Crystal	Theory	Result
BaWO4(101) (I41/a) covered by ScTaO4(010) (P2/c)	r2SCAN+rVV10	work of separation 0.748 J/m²; shortest distance across 2.12 Å; interface dipole 1.95 eV
CuCrO2(1-102) (R-3m) deposited on MgH2(100) (P42/mnm)	r2SCAN+rVV10 with HSE06 band edges	valence offset (film less substrate) 1.57 eV; conduction offset (film less substrate) -0.0479 eV
NaNO3(0001) (R-3c) covered by SrAg5(0001) (P6/mmm)	r2SCAN+rVV10	shortest distance across 2.24 Å; interface dipole 0.131 eV
ZnS0.3125Te0.6875/Zn0.25Cd0.75Se on a (110) InP substrate	HSE06+SOC	electron barrier from the first layer into the second -0.771 eV; hole barrier from the first layer into the second 0.556 eV; calculated first layer's gap 1.72 eV; calculated second layer's gap 1.51 eV